Crystal  Case  Functional  Remark  Thermodynamic energy threshold E_thr at 0 K [eV]
the gas-phase dissociative electron attachment e⁻ + AlEt2Cl → AlEtCl⁻ + C2H5  -  PBE0-D3(BJ)//ωB97X-D3(BJ)  not checked against measurements  1.66
the gas-phase dissociative ionization e⁻ + RhCp(CO)(PMe3) → Rh(CO)(PMe3)⁺ + Cp + 2 e⁻  -  r²SCAN-D4//ωB97X-D3(BJ)  not checked against measurements  9.79
formation of the NO⁺/H⁻ ion pair in electron collisions with free HNO molecules  -  PBE0-D3(BJ)//ωB97X-D3(BJ)  not checked against measurements  10.86
CS + O⁺ + 2e⁻ channel in the electron ionization of gas-phase COS  -  CCSD(T)//ωB97X-D3(BJ)  not checked against measurements  20.32
gas-phase ion-pair formation e⁻ + GeMe(OMe)2 → Ge(OMe)2⁺ (rearranged) + CH3⁻ + e⁻  -  PBE0-D3(BJ)//ωB97X-D3(BJ)  not checked against measurements  9.92
gas-phase dissociative ionization e⁻ + SiMe3(OAc) → SiMe3 + OAc⁺ (rearranged) + 2 e⁻  -  PBE0-D3(BJ)//ωB97X-D3(BJ)  not checked against measurements  12.84
gas-phase dissociative electron attachment e⁻ + CH2SiMe3 → CH3Si(CH)(CH3)2 + H⁻  parent molecule: trimethylsilylmethyl radical  PBE0-D3(BJ)//ωB97X-D3(BJ)  not checked against measurements  3.71
gas-phase dissociative electron attachment e⁻ + YH(NHMe)2 → YH(NHMe)⁻ + NHMe  -  CCSD(T)//ωB97X-D3(BJ)  not checked against measurements  3.00
dissociative ionization of gas-phase SiHF₂Cl by electron impact to give SiF₂Cl⁺ + H + 2e⁻  -  B2GP-PLYP-D3(BJ)//ωB97X-D3(BJ)  not checked against measurements  12.59
gas-phase dissociative electron attachment e⁻ + BMe(NH2)2 → B(NH2)2 + CH3⁻  -  ωB97M-V//ωB97X-D3(BJ)  not checked against measurements  4.50
gas-phase dissociative electron attachment e⁻ + In(NMe2)3 → In(NMe2)2 + NMe2⁻  -  ωB97M-V//ωB97X-D3(BJ)  not checked against measurements  1.90
gas-phase dissociative electron attachment e⁻ + In(NMe2)2 → In(NMe2)⁻ + NMe2  -  CCSD(T)//ωB97X-D3(BJ)  not checked against measurements  0.51
gas-phase dissociative electron attachment e⁻ + WOF4(OMe2) → WOF3(OMe2)⁻ (as loosely held pieces) + F  -  r²SCAN-D4//ωB97X-D3(BJ)  not checked against measurements; a ground state's spin is unsure  3.80
gas-phase dissociative attachment (e + Co(SiH₃)(CO)₃ → SiH₃ + Co(CO)₃⁻)  -  PBE0-D3(BJ)//ωB97X-D3(BJ)  not checked against measurements; the double hybrid and the other functionals disagree  0.43
the gas-phase dissociative ionization e⁻ + SiH3(tBu) → SiH2(tBu)⁺ + H + 2 e⁻  -  B2GP-PLYP-D3(BJ)//ωB97X-D3(BJ)  not checked against measurements  10.70
the gas-phase dissociative ionization e⁻ + RuMeCl3 → RuCl3⁺ + CH3 + 2 e⁻  -  B2GP-PLYP-D3(BJ)//ωB97X-D3(BJ)  not checked against measurements; a ground state's spin is unsure  11.49
gas-phase dissociative electron attachment e⁻ + GeMe3(SiMe3) → GeMe3⁻ + SiMe3  -  PBE0-D3(BJ)//ωB97X-D3(BJ)  not checked against measurements  2.06
the gas-phase dissociative ionization e⁻ + GeMe3(NEt2) → GeMe3 + NEt2⁺ (rearranged) + 2 e⁻  -  B2GP-PLYP-D3(BJ)//ωB97X-D3(BJ)  not checked against measurements  8.31
gas-phase dissociative electron attachment e⁻ + MoCp(OH) → MoCp⁻ + OH  -  CCSD(T)//ωB97X-D3(BJ)  not checked against measurements; some of this molecule's thresholds have a large triples correction  4.36
gas-phase dissociative electron attachment e⁻ + GeMe(OMe) → GeMe + OCH3⁻  -  PBE0-D3(BJ)//ωB97X-D3(BJ)  not checked against measurements  2.31
the gas-phase ion-pair formation e⁻ + PhPO3H2 → C6H6O3P⁺ (SMILES [O]P(=O)(O)c1ccccc1) + H⁻ + e⁻  parent molecule: phenylphosphonic acid  PBE0-D3(BJ)//ωB97X-D3(BJ)  not checked against measurements; a ground state's spin is unsure  13.64
dissociative ionization of gas-phase SiFBr₂I by electron impact to give SiBr₂I⁺ + F + 2e⁻  -  r²SCAN-D4//ωB97X-D3(BJ)  not checked against measurements  13.70
gas-phase DEA reaction WClBr + e⁻ → WBr + Cl⁻  -  CCSD(T)//ωB97X-D3(BJ)  not checked against measurements; a ground state's spin is unsure  0.95
the gas-phase dissociative ionization e⁻ + TeH(CF3) → Te(CF3)⁺ + H + 2 e⁻  -  PBE0-D3(BJ)//ωB97X-D3(BJ)  not checked against measurements  11.86
the gas-phase dissociative ionization e⁻ + SiH2Me2 → SiHMe2⁺ + H + 2 e⁻  -  CCSD(T)//ωB97X-D3(BJ)  not checked against measurements  10.73
gas-phase dissociative ionization e⁻ + Si(OMe)3(OEt) → Si(OMe)3⁺ + OEt + 2 e⁻  -  r²SCAN-D4//ωB97X-D3(BJ)  not checked against measurements; a structure keeps a stray imaginary mode  11.16
the gas-phase ion-pair formation e⁻ + CHFI2 → CFI2⁺ + H⁻ + e⁻  -  r²SCAN-D4//ωB97X-D3(BJ)  not checked against measurements  10.77
dissociative attachment of a free electron to NCO (gas phase, products CN⁻ and O)  parent molecule: the neutral radical of the isocyanato ligand  r²SCAN-D4//ωB97X-D3(BJ)  not checked against measurements  2.44
gas-phase dissociative ionization e⁻ + NiMe2 → NiMe⁺ + CH3 + 2 e⁻  -  B2GP-PLYP-D3(BJ)//ωB97X-D3(BJ)  not checked against measurements; a ground state's spin is unsure  9.77
electron-induced dipolar dissociation of gaseous CHF=CH into H⁻ and CHFC⁺  parent molecule: 2-fluorovinyl radical  ωB97M-V//ωB97X-D3(BJ)  not checked against measurements  14.13
dissociative attachment of a free electron to CFBr₂ (gas phase, products CBr₂⁻ and F)  -  CCSD(T)//ωB97X-D3(BJ)  not checked against measurements  2.20
the gas-phase dissociative electron attachment e⁻ + GaO(OH) → Ga(OH) + O⁻  -  CCSD(T)//ωB97X-D3(BJ)  not checked against measurements  1.89